Calculated properties

Q: What does rev-vdW-DF2 give for Rh(acac)(cod) adsorbed on Rh(211) precovered with 7.9 O per nm² (1.78 nm² cell, acac: acetylacetonate, cod: 1,5-cyclooctadiene) (remark: the surface itself rearranges)?
A: The shortest bond from adsorbate C to surface Rh is 2.25 Å, the longest C-C bond length within the adsorbate is 1.54 Å, the Rh-O bond length within the adsorbate is 2.07 Å, the longest C-O bond length within the adsorbate is 1.27 Å and the longest Rh-C bond length within the adsorbate is 2.15 Å.